DFT results

[r2SCAN+rVV10] V₃PdSb₃ in P1: calculated VBM–CBM gap = 0.00 eV
[r2SCAN+rVV10] ZrMoO₅ in P2₁2₁2₁: calculated VBM–CBM gap = 3.46 eV